r²SCAN+rVV10 predicts that the reaction O-H* + Ti(NMe2)4 → O-Ti(NMe2)3* + HNMe2 (Ti(NMe2)4 = tetrakis(dimethylamido)titanium) at a full inhibitor layer of bis(dimethylamino)dimethylsilane (bound by SiMe2(NMe2)2 + H* → SiC4H12N* + C2H7N; 2.1 per nm²) on amorphous SiO2 with 4.1×10¹⁴ OH/cm² (1.45 nm² cell) (remark: an unconfirmed saddle; one patch of a glass that a learned potential made; the slab has a lower form) has a length of the reacting H–N bond in the transition-state structure of 1.26 Å, a length of the reacting Ti–O bond in the transition-state structure of 3.66 Å, a length of the reacting O–H bond in the transition-state structure of 1.22 Å and a length of the reacting Ti–N bond in the transition-state structure of 2.05 Å.

r²SCAN+rVV10 predicts that the reaction O-H* + Hf(NMe2)4 → O-Hf(NMe2)3* + HNMe2 (Hf(NMe2)4 = tetrakis(dimethylamido)hafnium) at a full inhibitor layer of ethanethiol (bound by EtSH + OH* → C2H5S* + H2O; 3.3 per nm²), less one molecule per cell, on amorphous HfO2 with 6.7 OH per nm² (1.19 nm² cell) (remark: an unconfirmed saddle; one patch of a glass that a learned potential made) has a length of the reacting H–N bond in the transition-state structure of 1.03 Å, a length of the reacting Hf–O bond in the transition-state structure of 3.15 Å, a length of the reacting O–H bond in the transition-state structure of 1.84 Å and a length of the reacting Hf–N bond in the transition-state structure of 2.34 Å.

r²SCAN+rVV10 predicts that the reaction RuCp2 → C10H9Ru* + H* (by C-H scission, with the H going to the surface's N; RuCp2 = bis(cyclopentadienyl)ruthenium) at a full inhibitor layer of ethanol (bound by EtOH → C2H5O* + ½ H2; 6.7 per nm²), less one molecule per cell, on TiN (100), bare (1.78 nm² cell) has a length of the reacting H–N bond in the transition-state structure of 1.18 Å, a length of the reacting C–H bond in the transition-state structure of 1.60 Å and a length of the reacting C–Ti bond in the transition-state structure of 2.47 Å.

r²SCAN+rVV10 gives the reaction O-H* + Hf(NMe2)4 → O-Hf(NMe2)3* + HNMe2 (Hf(NMe2)4 = tetrakis(dimethylamido)hafnium) at a full inhibitor layer of aniline (bound by aniline + OH* → C6H6N* + H2O; 2.7 per nm²) on amorphous TiO2 with 4.1×10¹⁴ OH/cm² (1.46 nm² cell) (remark: one patch of a glass that a learned potential made) a length of the reacting H–N bond in the transition-state structure of 1.47 Å, a length of the reacting Hf–O bond in the transition-state structure of 2.43 Å, a length of the reacting O–H bond in the transition-state structure of 1.09 Å and a length of the reacting Hf–N bond in the transition-state structure of 2.17 Å.

r²SCAN+rVV10 gives the reaction O-H* + Hf(NMe2)4 → O-Hf(NMe2)3* + HNMe2 (Hf(NMe2)4 = tetrakis(dimethylamido)hafnium) at a full inhibitor layer of (dimethylamino)trimethylsilane (bound by SiMe3(NMe2) + H* → SiC3H9* + C2H7N; 3.0 per nm²), less one molecule per cell, on hydroxylated monoclinic ZrO2(-111) with 4.5 bridging OH nm⁻² (1.33 nm² cell) a length of the reacting H–N bond in the transition-state structure of 1.34 Å, a length of the reacting Hf–O bond in the transition-state structure of 2.21 Å, a length of the reacting O–H bond in the transition-state structure of 1.21 Å and a length of the reacting Hf–N bond in the transition-state structure of 2.18 Å.

r²SCAN+rVV10 predicts that the reaction O-H* + Mo(NtBu)2(NMe2)2 → O-Mo(NtBu)2(NMe2)* + HNMe2 (Mo(NtBu)2(NMe2)2 = bis(tert-butylimido)bis(dimethylamido)molybdenum) at a full inhibitor layer of ethanol (bound by EtOH + OH* → C2H5O* + H2O; 5.4 per nm²) on amorphous Al2O3 with 7.2 OH per nm² (1.11 nm² cell) (remark: a surface atom is drawn up, over an unknown barrier; an unconfirmed saddle; one patch of a glass that a learned potential made; the slab has a lower form) has a length of the reacting H–N bond in the transition-state structure of 1.37 Å, a length of the reacting Mo–O bond in the transition-state structure of 2.45 Å, a length of the reacting O–H bond in the transition-state structure of 1.12 Å and a length of the reacting Mo–N bond in the transition-state structure of 2.18 Å.

r²SCAN+rVV10 predicts that the reaction [C5H6O2]H* + Ti(NMe2)4 → [C5H6O2]Ti(NMe2)3* + HNMe2 (Ti(NMe2)4 = tetrakis(dimethylamido)titanium) at a full inhibitor layer of acetylacetone (enol) (bound by Hacac → C5H7O2* + ½ H2; 2.5 per nm²) on bare Ru(0001) surface (1.57 nm² cell) has a length of the reacting H–N bond in the transition-state structure of 1.34 Å, a length of the reacting Ti–O bond in the transition-state structure of 3.75 Å, a length of the reacting O–H bond in the transition-state structure of 1.20 Å and a length of the reacting Ti–N bond in the transition-state structure of 2.03 Å.